CGaV2 in R-3m was studied in HSE12s (remark: doubtful: it includes the strain energy of another functional's geometry), where its structural energy difference relative to the R3m form equals 76.74 meV atom⁻¹.